DFT results

formula & functional & work of separation [J/m²] & shortest distance across [Å] & interface dipole [eV] \\
\hline
R-3m Sb2Te3(0001) on C2/c BiVO4(010) & r2SCAN+rVV10 & 0.322 & 3.12 & -0.486 \\
cubic CdS(110) on PbFCl-type LaSF(001) & r2SCAN+rVV10 & 0.752 & 2.61 & 0.296 \\
orthorhombic GeS(100) on tetragonal BiOF(001) & r2SCAN+rVV10 & 0.366 & 2.68 & 0.112 \\
cubic Mg2Si(110) on TiO2(110) (P4_2/mnm) & r2SCAN+rVV10 & 1.71 & 2.05 & -0.812 \\